DFT results

| Compound | Symmetry | System | Functional | Remark | Result | measured |
|---|---|---|---|---|---|---|
| B1 N3 Ti4 | Pm3̄m | using the Zr₄BN₃ cell parameters | LDA+SOC | - | theoretical band gap 0.00 eV | - |
| Al1 Ir1 Li1 Ta1 | F4̄3m | 4 GPa | DFT-PBEsol | - | lowest q = 0 optical phonon frequency ν_opt (minus sign if imaginary) 180.1 cm-1; orientationally averaged electronic relative permittivity εr,∞ 20.86; isotropically averaged refractive index n(λ → ∞) 4.567; linear birefringence (e-ray index minus o-ray index) 0.000 | - |
| B2 Pt1 Rh1 | I4̄m2 | 3 GPa | DFT-PBEsol | - | near-Fermi-level density of states (DOS, window half-width ≈ 0.2 eV) 0.480 states/eV per atom; mean carrier speed at the Fermi energy 4.772 10⁵ m/s | - |
| Cd1 F1 O2 Sb1 | P2₁/m | +0.5% isotropic strain within the (100) plane | HSE06+D3(BJ) | - | atomic volume 15.1 Å³ per atom | - |
| Ca1 Pb1 S1 Se1 | R3m | - | DFT-PBEsol | - | E_f -1.31 eV/atom | - |
| eta-Hf₃N₂ | R3̄m | - | r2SCAN+D3(BJ) | - | lowest q = 0 optical phonon frequency ν_opt (minus sign if imaginary) 96.13 cm-1 | - |
| Ga1 H4 Rb1 | F4̄3m | +1% (111) biaxial strain, out-of-plane dimension fixed | DFT (LDA) | - | ΔE vs. the undeformed cell 0.330 meV atom⁻¹; mean biaxial stress (tension positive) 0.324 GPa | - |
| Ge2 P1 Ti3 Zr3 | P6̄2m | - | r2SCAN+SOC | - | near-Fermi-level density of states (DOS, window half-width ≈ 0.2 eV) 0.325 states/eV per atom | - |
| CaRhCoP2 | I-4m2 | - | DFT-PBEsol | without LO-TO splitting | ω_max(Γ) 374 cm-1 | - |
| Au1 Cu2 Pd1 | R3m | - | EAM (force field) | - | lowest q = 0 optical phonon frequency ν_opt (minus sign if imaginary) 51.49 cm-1 | - |
| orthorhombic Cu2GeSe3 | Imm2 | - | r2SCAN-L | - | near-Fermi-level density of states (DOS, window half-width ≈ 0.2 eV) 0.143 states/eV per atom | - |
| Ba1 Cu3 O5 Sr1 | Amm2 | -2% isotropic strain within the (001) plane | PBEsol+DMFT | - | largest screened d-shell local moment in the paramagnetic phase 0.341 Bohr magnetons; highest instantaneous on-site magnetic moment of the d electrons 0.906 Bohr magnetons; quasiparticle mass enhancement 2.801 | - |
| Br3 Cl1 Cs1 O1 Ta1 | P1 | - | DFT-PBEsol | - | εs 8.7 | - |
| Se6 Ta1 Ti1 Zr1 | P3m1 | -0.75% isotropic strain within the (0001) plane | r2SCAN-L | - | near-Fermi-level density of states (DOS, window half-width ≈ 0.2 eV) 0.386 states/eV per atom | - |
| Cu2 Hg1 S1 Se1 Sn1 Te2 | P1 | - | mBEEF | doubtful: it includes the strain energy of another functional's geometry | mixing enthalpy with respect to C2 Cu₂HgSnSe₂Te₂ and C2 Cu₂HgSnS₂Te₂ 0.324 meV atom⁻¹ | - |
| Hf3 S4 Se2 | Cm | - | optB88-vdW | doubtful | average electron effective mass 0.56 m₀ | - |
| Be1 Cd2 Hg1 Te4 | I4̄2m | - | GAM | - | transverse sound velocity vt of the polycrystalline aggregate 1.667 km/s; θD^el 170.2 K | - |
| I4 Mg1 V1 | P2/m | - | HSE06+D3(BJ) | - | atomic volume 31.2 Å³ per atom | - |
| Si6 Ta2 Zr1 | C222 | - | TPSS | - | theoretical band gap 0.00 eV | - |
| MAX-phase niobium germanium carbide | - | using the Nb₂AuC cell parameters | TPSS | - | theoretical band gap 0.00 eV | unstrained Nb2GeC (P63/mmc): band gap 0 eV (a metal, no gap) |
| Al1 Hf1 Ni1 Zn1 | P6₃mc | - | MACE-MPA-0 (machine-learned potential) | - | bulk elastic modulus 140 GPa | - |
| Cd3 Hg1 Se1 Te3 | R3m | - | Stillinger-Weber (force field) | - | G_Hill 20.21 GPa; Hill-averaged Young's modulus 52.73 GPa; elastic modulus C11 74.25 GPa; elastic modulus C12 31.49 GPa; elastic modulus C13 29.11 GPa; elastic modulus C33 77.05 GPa | - |
| Br2 I1 La1 | Cmc2₁ | - | optB88-vdW | without LO-TO splitting | ω_max(Γ) 165 cm-1 | - |
| Cu1 Ge3 Ni1 O8 | Cm | - | HISS | - | maximum spin magnetic moment on a single atom 1.761 Bohr magnetons | - |